crystal & symmetry & system & method & remark & result \\
\hline
SnGe (11$\bar{2}$0) & R$\bar{3}$m & hydrogen-terminated film, 8.8 Å thick & r2SCAN meta-GGA & doubtful: it includes the strain energy of another functional's geometry & surface energy referenced to the bulk and molecular H$_{2}$ 0.254 J/m^2 \\
TiWO$_{5}$ (100) & Pmn2$_{1}$ & film thickness 5.7 Å & r2SCAN meta-GGA & - & calculated E$_{g}$^dir 2.817 eV \\
AuCuSn$_{2}$ (010) & Pnnm & film thickness 14.4 Å & DFT-LDA & - & mean density of states in a window of roughly ±0.2 eV centred on E$_{F}$ 0.432 states/eV per atom \\
θ-CuGa$_{2}$ & P4/mmm & - & DFT-LDA & - & mean density of states in a window of roughly ±0.4 eV centred on E$_{F}$ 0.240 states/eV per atom \\
Cd$_{4}$S$_{3}$O & P$\bar{4}$3m & - & PBE+D3(BJ) & - & K$_{0}$ 66 GPa \\
half-Heusler TaRuSb & - & V$_{\mathrm{Sb}}^{0}$, simulation box of 24 atoms & mBJ & - & calculated electronic gap between occupied and empty levels 0.000 eV \\
MoPb2 & P6422 & - & revPBE & doubtful: it includes the strain energy of another functional's geometry & formation energy 0.83 eV/atom \\
Ti$_{5}$VN$_{6}$ (100) & C2/m & film thickness 6.3 Å & r2SCAN meta-GGA & - & surface energy γ 1.33 J/m^2 \\
TiNbC$_{2}$ & R$\bar{3}$m & N$_{\mathrm{C}}$, 1/14 substitution & DFT (PBE) & - & mean density of states in a window of roughly ±0.4 eV centred on E$_{F}$ 0.330 states/eV per atom \\
YScAlN$_{3}$ (11$\bar{2}$0) & P3m1 & film thickness 6.4 Å & DFT (PBE) & doubtful: it includes the strain energy of another functional's geometry & surface energy γ 1.96 J/m^2 \\
Al3InPAs3 & Amm2 & - & PW91 & - & cell volume per atom 24.1 Å3/atom \\
InGa$_{5}$As$_{6}$ & Cm & Fe$_{\mathrm{Ga}}$ (site 4 of 5), x_Fe = 20% & r2SCAN meta-GGA & doubtful: the moment doesn't fit the electron count, so bands are partly filled on this k-mesh & total spin magnetic moment of the cell 4.018 μ_B; largest on-site spin moment 3.370 μ_B \\
BiSbSeTe2 & R3m & - & PET-MAD-S 1.6+D3(BJ) (machine-learned potential) & - & K$_{0}$ 32 GPa \\
Ni$_{2}$PAs & C2/m & V$_{\mathrm{As}}^{0}$, simulation box of 32 atoms & DFT (PBEsol) & - & average outward breathing displacement of the defect's nearest neighbours 0.138 Å; largest host-atom relaxation distance 0.183 Å \\
InAlP2 & P-4m2 & (100) surface, 14.0 Å film & DFT-LDA & doubtful: it includes the strain energy of another functional's geometry & surface energy γ 0.92 J/m^2 \\
GeSi$_{3}$C$_{3}$Sn & P3m1 & N$_{\mathrm{C}}$ (next to 3 Si and 1 Sn), x_N = 8.33% & r2SCAN meta-GGA & - & mean density of states in a window of roughly ±0.4 eV centred on E$_{F}$ 0.136 states/eV per atom \\
BAlAsSb (11$\bar{2}$0) & R3m & film thickness 3.9 Å & MACE-MPA-0 (machine-learned potential) & - & surface energy γ 0.52 J/m^2 \\
nickel cobalt sulfide (NiCo$_{2}$S$_{4}$) & I4$_{1}$/amd & - & DFT (PBEsol) & - & unit-cell parameter a 6.506 Å; lattice constant c 9.188 Å \\
niobium disulphide (NbS$_{2}$) & P6$_{3}$/mmc & 2D sheet, 3 monolayers & PBE+D3(BJ) & - & work function Φ 6.10 eV \\
Mg$_{7}$Zn & P$\bar{6}$m2 & - & DFT (PBE) & - & crystal density 2.256 g cm⁻³; mean nearest-neighbour (NN) spacing 3.099 Å; unit-cell parameter a 6.280 Å; lattice constant c 5.074 Å; mean interatomic distance between magnesium and its 12 nearest neighbouring atoms 3.131 Å; mean interatomic distance between zinc and its 12 nearest neighbouring atoms 3.119 Å \\
MgIn$_{3}$ (100) & I4/mmm & film thickness 11.5 Å & r2SCAN meta-GGA & - & work function Φ 4.09 eV \\
Li$_{3}$Zn & Fm$\bar{3}$m & - & PW91 & - & mean density of states in a window of roughly ±0.4 eV centred on E$_{F}$ 0.429 states/eV per atom \\
hafnium ditelluride (HfTe$_{2}$) & P$\bar{3}$m1 & - & LDA (VWN) & - & mean density of states in a window of roughly ±0.2 eV centred on E$_{F}$ 0.309 states/eV per atom; mean Fermi velocity ⟨v$_{F}$⟩ 5.172 10⁵ m/s \\
YLaSiGeO$_{7}$ & P1 & - & DFT (PBEsol) & doubtful & harmonic mean of the directional hole effective masses 2.225 m0 \\